HSE06 ΔSCF on r2SCAN geometries gives an O atom (neighbours In at 2.08 Å (which has 6 O), In at 2.22 Å (6 O), Zn at 2.25 Å (5 O), In at 2.27 Å (6 O)) in amorphous In-Zn-O with In:Zn = 5:1 (pristine structure from quench run 2) (remark: not checked against measurements; a learned potential made the glass) a XPS chemical shift ΔEb of the O 1s level relative to its mean in the defect-free film of -0.41 eV.

PBE0-D3(BJ) predicts that the gas-phase reaction Al(iPrCp)3 → Al(iPrCp)2 + iPrCp (remark: not checked against measurements) has a BDE_298 of 263.4 kJ/mol and an entropy of reaction at 298 K and 1 bar of 226 J/(mol K).

HSE06 on r2SCAN geometries gives InGaZnO4 (R3m) with H on 6.25% of the O sites (3.1×10²¹ cm⁻³) (crystal with Ga and Zn in separate layers, periodic array of neutral dopants, site beside 1 Ga and 3 Zn, at the undoped r2SCAN lattice, no spin-orbit coupling) (remark: this method missed its lab check) a conduction-electron optical mass m_opt of 0.759 mₑ and an unscreened plasma frequency of 2.36 eV.

optB88-vdW//rev-vdW-DF2 gives CH₃CH₂CH₃* → CH₃CH₂CH₂* + H* on Al/Ir-terminated IrAl(110) (remark: the same calculation in rev-vdW-DF2 missed its lab check) an activation energy from the adsorbed reactant of 0.79 eV and a saddle-point energy with respect to the gaseous reactant of 0.38 eV.

r2SCAN+rVV10 with PBEsol's Born charges and ε∞ predicts that Al-substituted perovskite CaTiO₃ (1 Al_Ti + 1 H_i per 8 f.u.) (0 K clamped monodomain response, lowest-energy atomic arrangement found, zero-stress geometry in P1, axes apc ≤ bpc ≤ cpc) (remark: this method missed its lab check; the cell is polar, so this may be a frozen ferroelectric's response; r2SCAN+rVV10 overestimates undoped CaTiO3's permittivity) has a lowest principal value of the static dielectric constant κ of 92.5, a second-largest eigenvalue of the total (electronic + ionic) dielectric tensor of 154 and a static dielectric constant εs (largest principal component) of 165.

LAK + Boltzmann transport with a constant mean free path predicts that D022 titanium trialuminide (I4/mmm, tetragonal) (crystal structure from r2SCAN) (remark: the same calculation in r2SCAN missed its lab check) has an effective carrier density derived from the magnitude of the averaged Hall coefficient at 295 K of 2.81 ×10²² cm⁻³ and a ratio of Hall mobility to mean free path (in nm) at 295 K of 1.56 cm² V⁻¹ s⁻¹.

DFT-LDA gives SnS-structured monolayer GeS (biaxially strained by +2%, initialized in a polar state and then relaxed) (remark: not checked against measurements) an absolute VBM position (referenced to the vacuum above) of -4.994 eV and a conduction band edge Ec relative to the vacuum level on the upper side of -3.533 eV.

HSE06 ΔSCF on r2SCAN geometries gives an O atom (of a hydroxyl; neighbours Zn at 1.97 Å (which has 4 O), Ga at 2.21 Å (5 O), In at 2.25 Å (6 O); H at 0.968 Å; 0.97 Å from the defect) at interstitial H (charge +1; as a hydroxyl; nearest metals Zn at 2.5 Å, Ga at 2.7 Å, In at 2.8 Å, Zn at 2.9 Å and Zn at 3.0 Å) in amorphous InGaZnO4 of low density (5.53 g/cm³) (remark: a learned potential made the glass; without the cell's charged background, about 0.2 eV higher per unit of positive charge) a XPS chemical shift ΔEb of the O 1s level relative to its mean in the defect-free film of 2.06 eV.

RPBE//r2SCAN+rVV10 gives the reaction Zn(SCH3)* + CH3SH(g) → Zn(SCH3)2* + H* (on O) at a top Zn atom (originally bonded to 3 O) on wurtzite-type ZnO(10-10), clean surface (A = 1.34 nm² per surface cell) (remark: not checked against measurements; a state may be metastable) a ΔE of ligand uptake of -1.22 eV.

r2SCAN + Landauer transport predicts that the (221) twinning boundary in the MnP-type phase of NiSi (remark: this method missed its lab check on pure metals' clean boundaries; a lower structure may exist) has an area-normalized resistance of 1.70 fΩ m², a R̄ of 51.0 % and an area-normalized Landauer conductance of 0.3000 ×10¹⁵ S/m².

ωB97M-V/C-PCM//B3LYP-D4 with no outer waters predicts that the aqueous half-reaction [MoO2(OH)2(H2O)] + H⁺ + e⁻ ⇌ [MoO(OH)3(H2O)] (remark: the same calculation in ωB97M-V/SMD missed its lab check) has a standard-state reduction potential referenced to SHE of 0.17 V.

ωB97X-D3(BJ) predicts that gaseous SnMe3Et (name: ethyltrimethyltin) has a Hirshfeld charge of the tin atom of 0.51 e, a Hirshfeld group charge of each methyl ligand of -0.13 e and a q_Hirshfeld(Et) of -0.12 e.

HSE06 + Boltzmann transport with a constant mean free path predicts that antiperovskite Ni₃CdN (crystal structure from r2SCAN) (remark: the same calculation in r2SCAN missed its lab check; the mean Hall coefficient's sign depends on the scattering that is assumed) has an effective carrier density derived from the magnitude of the averaged Hall coefficient at 295 K of 5.15 ×10²² cm⁻³ and a ratio of Hall mobility to mean free path (in nm) at 295 K of 0.958 cm² V⁻¹ s⁻¹.

r2SCAN+rVV10 predicts that vacancy-compensated Sr-doped Pca2₁ Hf₀.₅Zr₀.₅O₂, Sr on 6.25% of cation sites and vacancies on 3.12% of O sites (one Hf₁₅Zr₁₅Sr₂O₆₂ quasi-random supercell as a single-domain (001) film, equibiaxial strain of 0%, Voigt axes set with 1 on the long axis and 3 on the polarization vector counted from the fluorite structure) (remark: not checked against measurements) has a stiffness coefficient C11 of 355 GPa, a stiffness coefficient C22 of 347 GPa, a stiffness coefficient C33 of 353 GPa, a stiffness coefficient C23 of 115 GPa, a stiffness coefficient C13 of 112 GPa and a stiffness coefficient C12 of 138 GPa.

r2SCAN+rVV10 predicts that vacancy-compensated Mg-doped Pca2₁ Hf₀.₅Zr₀.₅O₂, Mg on 6.25% of cation sites and vacancies on 3.12% of O sites (stress-free, Hf₁₅Zr₁₅Mg₂O₆₂ SQS supercell, one configuration) has a crystal density of 7.895 g/cm³ and an effective phonon frequency of the polar modes of 300 cm-1.

r2SCAN on HSE06 geometries gives nitrogen incorporated on the oxygen sublattice in o-hafnium dioxide (Pca2₁, orthorhombic) (q = 0, S = 1/2, 3-fold coordinated O site with a mean Hf–O distance of 2.10 Å, approximate C1 symmetry) (remark: the electron may be partly the host's own) an integrated spin density summed over all Hf sites of -0.02 electrons, an integrated spin density summed over all N sites of 0.82 electrons and an integrated spin density summed over all O sites of 0.19 electrons.

LAK on r2SCAN geometries gives an O atom (neighbours Zn at 1.91 Å (which has 4 O), Zn at 1.97 Å (4 O), Ga at 2.00 Å (5 O), Zn at 2.35 Å (5 O); 2.4 Å from the defect) at interstitial H (charge 0; as H on metal; nearest metals Ga at 1.8 Å, Ga at 2.5 Å, Zn at 2.7 Å, Zn at 3.1 Å and Zn at 3.3 Å) in a-InGaZnO (In:Ga:Zn = 1:3:6) (remark: a learned potential made the glass; this form is never the stable one in HSE06) a Ns↑ − Ns↓ in the atom's PAW sphere of 0.003 electrons and an atomic p spin population (PAW sphere) of 0.137 electrons.

r2SCAN meta-GGA predicts that titanium mononitride (TiN) (crystal structure from r2SCAN) has a ballistic-limit conductance per cross-sectional area, current crossing the (001) plane of 1.13 ×10¹⁵ S/m², a ballistic-limit conductance per cross-sectional area, current crossing the (110) plane of 1.26 ×10¹⁵ S/m² and a ballistic-limit conductance per cross-sectional area, current crossing the (111) plane of 1.32 ×10¹⁵ S/m².

B3LYP-D4/C-PCM with 12 explicit outer waters gives aqueous CH2N4 (singlet, protonated at ring N; ligand, in any protonation state: tetrazolate) a mean number of solute–H···OH₂ hydrogen bonds to the outer waters of 1 and a mean number of HOH···solute hydrogen bonds from the outer waters of 3.

ωB97X-D3(BJ) predicts that gaseous V(NH2) (name: amidovanadium) has a V–N distance of 1.879 angstrom.

CCSD(T)//ωB97X-D3(BJ) gives the gas-phase dissociative electron attachment e⁻ + SiMe3(SH) → SiMe3⁻ + SH (remark: not checked against measurements) a 0 K thermochemical threshold energy of 3.12 eV.

rev-vdW-DF2 predicts that the reaction Al(CH3)2* + MoCl5* → Al(CH3)2Cl* + MoCl4* on Mo(110) (remark: this method puts whole depositions too far uphill) has a reaction energy E_rxn, non-interacting separate adsorbates of -0.92 eV.

PBEsol + Boltzmann transport with a constant mean free path predicts that the Hf-Pd-In compound Hf₂Pd₂In (P4/mbm, tetragonal) (crystal structure from r2SCAN) (remark: the same calculation in r2SCAN missed its lab check; so anisotropic that a polycrystal's value can lie far from the mean) has an effective carrier density derived from the magnitude of the averaged Hall coefficient at 295 K of 3.24 ×10²² cm⁻³ and a ratio of Hall mobility to mean free path (in nm) at 295 K of 1.18 cm² V⁻¹ s⁻¹.

optB88-vdW//r2SCAN+rVV10 predicts that the reaction MoCl5 → MoCl4* + Cl* at a full inhibitor layer of pyrrole (bound by pyrrole → C4H4N* + ½ H2; 4.7 per nm²) on clean W(110) (slab cell with a surface area of 1.48 nm²) (remark: not checked against measurements; from a constrained structure, not a true saddle; the adsorbed precursor is ionized, so this holds only at about one per cell; the top may be a constrained point on the way into the layer) has an activation barrier relative to the adsorbed state of 1.63 eV.